First-principles data

formula	symmetry	system	functional	remark	substitution energy [eV]
LaRh2B2N	I4/mmm, tetragonal	oxygen at the nitrogen position, 1 in 5	HSE06	-	-1.62
L10 VIr	-	nickel at the iridium position, 1 in 16	PBEsol	-	0.51
TaMo2	I4/mmm, tetragonal	iron at the molybdenum position, 1 in 18	PET-OMat-S (machine-learned potential)	-	0.83
TiMo2Se6	P3m1, trigonal	arsenic at the selenium position (site 6 of 6), 1 in 24	r2SCAN+rVV10	-	1.48
LiInPb2O6	R3, rhombohedral	mercury at the indium position, 1 in 4	PBEsol	-	4.53
Nb4Mo5	I4/mmm	Hf substituting for Nb, 1 in 12	PBEsol	-	0.24
In2Al5P3As4	R3m, rhombohedral	sulfur at the arsenic position (site 3 of 4), 1 in 12	HSE06	doubtful: it includes the strain energy of another functional's geometry	0.71
TaW2MoP4	P3m1	Zr substituting for W (site 1 of 2), 1 in 8	BEEF-vdW	doubtful: it includes the strain energy of another functional's geometry	-1.81
TiCo2Al5	I4/mmm, tetragonal	nickel at the cobalt position, 1 in 8	LDA	doubtful: it includes the strain energy of another functional's geometry	-0.14
Cd2ZnSeTe2	P3m1, trigonal	antimony at the tellurium position (site 3 of 4), 1 in 16	vdW-DF	doubtful: it includes the strain energy of another functional's geometry	1.33
NaF3	R-3m	Cl substituting for F (4-fold site), 1 in 24	TM	doubtful: it includes the strain energy of another functional's geometry	0.70
ordered CdS0.6Te0.4	R3m, rhombohedral	iodine at the sulfur position (site 2 of 3), 1 in 12	PBEsol	doubtful	0.73
MgZn5SeTe5	P3m1, trigonal	antimony at the magnesium position, 1 in 4	PBEsol	-	3.80
Pt3Al	P4/mbm, tetragonal	vanadium at the platinum position (site 1 of 3), 1 in 24	r2SCAN	doubtful: the cell's symmetry or starting geometry may have kept it from a lower structure	0.05
BaH2TeO2F4	Pmn2_1, orthorhombic	bismuth at the tellurium position, 1 in 4	SCAN+rVV10	doubtful: it includes the strain energy of another functional's geometry	1.20
MoPt2Si3	Pmc2_1, orthorhombic	vanadium at the molybdenum position, 1 in 4	vdW-DF3-opt1	-	0.00
1T-titanium ditelluride	-	niobium at the titanium position, 1 in 9	PET-OMat-S (machine-learned potential)	doubtful: it includes the strain energy of another functional's geometry	0.87
Y2Pd2In	P4/mbm, tetragonal	nickel at the palladium position, 1 in 12	HSE06	-	1.25
Cu2CdSnSe2Te2	Fmm2	I substituting for Te, 1 in 8	PBEsol	-	0.08
Ga4N3As	Cm	Mg substituting for Ga (next to 3 N), 1 in 16	HSE06	doubtful: it includes the strain energy of another functional's geometry	-0.44
CdHg2S3	Cc, monoclinic	phosphorus at the sulfur position (site 3 of 3), 1 in 18	r2SCAN	-	1.71
UCoAs2	P4/nmm	La substituting for U, 1 in 8	HSE06	doubtful: it includes the strain energy of another functional's geometry	-0.26
Cu2NiAsS4	I-42m, tetragonal	silver at the copper position, 1 in 8	r2SCAN	-	0.70
trirutile zinc tantalate	-	sodium at the tantalum position, 1 in 8	BLYP	doubtful: it includes the strain energy of another functional's geometry	12.02
B5P2As2Sb	Imm2, orthorhombic	carbon at the boron position (next to 2 As and 2 Sb), 1 in 25	r2SCAN+D3(BJ)	doubtful	2.43
Ti3Ni	Pm-3n, cubic	hafnium at the titanium position, 1 in 24	r2SCAN+SOC	doubtful: it includes the strain energy of another functional's geometry	0.29
LiCa2NSe	P4/mmm, tetragonal	germanium at the nitrogen position, 1 in 8	r2SCAN+rVV10	doubtful: it includes the strain energy of another functional's geometry	4.42
La2YAlO6	R-3, rhombohedral	calcium at the yttrium position, 1 in 4	AM05	doubtful: it includes the strain energy of another functional's geometry	3.57
HfZr4TiN6	P4mm, tetragonal	selenium at the nitrogen position (site 6 of 6), 1 in 24	N12	doubtful: it includes the strain energy of another functional's geometry	4.49
gamma titanium aluminide	-	molybdenum at the aluminum position, 1 in 16	BEEF-vdW	doubtful: it includes the strain energy of another functional's geometry	0.69
MoCuAl4	P4/mmm, tetragonal	manganese at the copper position, 1 in 4	PBEsol	-	1.48
Ag6Zn6Sn	C2/m, monoclinic	magnesium at the zinc position (site 1 of 2), 1 in 12	PBEsol	-	-0.10